formula; symmetry; theory; magnetization M [μB/atom]
ZrCoNi4; F-43m; DFT-r2SCAN; 0.4
K2TiIrO6; Fm-3m; r²SCAN+U; 0.0